Computed values

iridium (space group No. 225), pair of N atoms occupying interstitial sites, 108-site supercell, 2.71 Å apart, sharing 1 host neighbour, each N beside 4 Ir; r2SCAN meta-GGA (remark: not checked against measurements; the interaction reaches far, so further shells and periodic images may matter); binding energy Eb (positive values indicate an attractive interaction) -0.169 eV
lone Rh atom on a substrate-free pristine GaSe single layer; RPBE on r²SCAN+rVV10 geometries (remark: the same calculation in r2SCAN+rVV10 missed its lab check); Eb at the lowest-energy site, relative to the free atom (positive = bound) 4.18 eV; energy of the transition state for crossing the sheet, with the free atom as zero -2.08 eV
one Co adatom on unsupported monolayer graphene bearing a divacancy in the 555-777 configuration; HSE06+rVV10 on r²SCAN+rVV10 geometries (remark: the same calculation in r2SCAN+rVV10 missed its lab check); Eb at the lowest-energy site, relative to the free atom (positive = bound) 1.86 eV; energy of the transition state for crossing the sheet, with the free atom as zero 1.19 eV; energy at the most stable site relative to an adatom on the pristine sheet -1.58 eV; energy difference between the penetration transition state and an adatom on the pristine sheet, positive if the transition state is higher 1.46 eV
Sr/1H-MoS2 free-standing monolayer with one S2 double vacancy, both S atoms of a column removed (one Sr atom); r²SCAN+rVV10 (remark: this method missed its lab check); Eb at the lowest-energy site, relative to the free atom (positive = bound) 4.09 eV; energy of the transition state for crossing the sheet, with the free atom as zero 2.89 eV; energy at the most stable site relative to bulk Sr -2.11 eV; ΔETS for passing through the sheet (ref. bulk Sr) 4.87 eV; energy at the most stable site relative to an adatom on the pristine sheet -2.36 eV; energy difference between the penetration transition state and an adatom on the pristine sheet, positive if the transition state is higher 4.62 eV
1T-PtSe2 monolayer, free-standing, with adjacent upper-face and lower-face Se vacancies at minimum separation and one Sn atom; r²SCAN+rVV10 (remark: this method missed its lab check; may not be converged); Eb at the lowest-energy site, relative to the free atom (positive = bound) 4.38 eV; energy of the transition state for crossing the sheet, with the free atom as zero -3.02 eV; energy at the most stable site relative to bulk Sn -0.99 eV; ΔETS for passing through the sheet (ref. bulk Sn) 0.37 eV; energy at the most stable site relative to an adatom on the pristine sheet -2.75 eV; energy difference between the penetration transition state and an adatom on the pristine sheet, positive if the transition state is higher -1.40 eV
one Au atom on free-standing monolayer 1H-WSe2 with a vacancy of one W and three of its Se neighbours (cut from the upper face); HSE06+rVV10 on r²SCAN+rVV10 geometries (remark: the same calculation in r2SCAN+rVV10 missed its lab check); Eb at the lowest-energy site, relative to the free atom (positive = bound) 3.46 eV; energy of the transition state for crossing the sheet, with the free atom as zero -3.08 eV; energy at the most stable site relative to an adatom on the pristine sheet -2.65 eV; energy difference between the penetration transition state and an adatom on the pristine sheet, positive if the transition state is higher -2.27 eV
aluminium (space group No. 225), pair of substitutional Ti and P atoms on the Al sublattice, 108-site supercell, 2.57 Å apart, on lattice sites 2.82 Å apart, sharing 4 host neighbours; PBEsol on rescaled r²SCAN geometries (remark: the same calculation in r2SCAN missed its lab check on indium's pairs in Cu and Ag; takes r2SCAN's k-mesh correction, which is too large for this functional); binding energy Eb (positive values indicate an attractive interaction) 0.163 eV
copper (space group No. 225), Si_Cu-H_i pair, 108-site supercell, 3.99 Å apart, sharing 1 host neighbour, H beside 6 Cu; PBEsol on rescaled r²SCAN geometries (remark: not checked against measurements); binding energy Eb (positive values indicate an attractive interaction) -0.007 eV